{"compound": "monoclinic ordered KMoBr₂.₅Cl₁.₅", "space_group": "C2", "method": "rev-vdW-DF2", "V/N [Å³ per atom]": 28}